With r²SCAN with HSE06 band edges, we obtain for substitutional Si on the vanadium site in Al1 O4 V1 (No. 12) (remark: further charges may be stable) a number of unpaired spins in charge state 0 of 1 and a number of unpaired spins in charge state -1 of 0.00.

Calculations on the (0001) face of Te2 Tl1 Y1 (No. 166) (top layer half a plane of Tl, then Te, from the bulk band edges) with HSE06 yield an electron affinity of 2.35 eV.

Calculations on the (010) face of Mg2 Se4 Sn1 (No. 62) (top layer half a plane of MgSe2, then MgSnSe2) with r²SCAN+rVV10 yield a calculated Eg,surf of 1.27 eV.

Calculations on substitutional Mg on the La site in La1 O6 Pd1 Sb1 (No. 149) with r²SCAN with HSE06 band edges (remark: further charges may be stable) yield an acceptor ionization energy (0/-) of 0.85 eV and a (0/-) defect level below the bottom of the conduction band of 2.70 eV.

With r²SCAN+rVV10, we obtain for the (010) face of C1 Cs1 N1 S1 (No. 62) (top layer C1 Cs1 N1 S1, then C1 Cs1 N1 S1) a Cs surface-atom displacement along the outward normal, referenced to the slab center of -0.03 Å, a C surface-atom displacement along the outward normal, referenced to the slab center of 0.04 Å, a N surface-atom displacement along the outward normal, referenced to the slab center of 0.08 Å and a S surface-atom displacement along the outward normal, referenced to the slab center of -0.04 Å.

Calculations on As diffusing interstitially in C (diamond-cubic, singly negative) with CCSD(T) embedded in RPA+ (remark: The program warned of excitonic_instability at the lowest form or on the highest hop, so an electronic state may not be the lowest; At the highest saddle the closed shell isn't the lowest electronic state; If the spin changes on the way, to 2 unpaired electrons, the barrier in r2SCAN could be as low as 7.31 eV; If the spin changes on the way, to 2 unpaired electrons, the barrier in HSE06 could be as low as 7.57 eV; r2SCAN's value in the smaller cell, where this and the later corrections are taken, differs from the larger cell's by 0.47 eV; HSE06's own value at that k-point differs by 0.75 eV from that with the cell's usual sampling, so the defect's levels disperse or its state differs; The program warned of embedding_orbital_count_uncertain) yield a 3D migration barrier of 8.15 eV.

With HSE06, we obtain for a native Sr interstitial in δ′-SrSiO3 (remark: further charges may be stable) a (2+/+) defect level above the top of the valence band of 4.93 eV, a (2+/+) defect level below the bottom of the conduction band of 1.58 eV, a (+/0) defect level above the top of the valence band of 4.94 eV and a donor ionization energy (+/0) of 1.56 eV.

With r²SCAN, we obtain for a dilute Hf solute in Ni2GeSi (P21/m) (remark: it replaces Si; with a chemical potential of -0.53 eV for the replaced atom) an E_sol relative to the pure solute element of 0.10 eV.

Calculations on a neutral vacant W site in La2 O12 W3 (No. 15) (site 4e at 0 0.88 0.25, W-rich) with r²SCAN yield a formation energy without structural relaxation of 18.61 eV and a net moment change of 2 Bohr magnetons.

With r²SCAN with HSE06 band edges, we obtain for a vacant La site in La2 O2 Te1 (No. 139) (in the growth that favours it most) a formation energy (EF = Eg/2) of 0.30 eV.

With HSE06, we obtain for the (001) face of Bi1 F3 N2 (No. 11) (top layer N, then N, from the bulk band edges) an electron affinity of 2.18 eV.

With r²SCAN+rVV10 with HSE06 band edges, we obtain for As on Se's site in In2TeSe4 (I4/m) a number of unpaired spins in charge state +1 of 0.00, a number of unpaired spins in charge state 0 of 1 and a number of unpaired spins in charge state -1 of 0.00.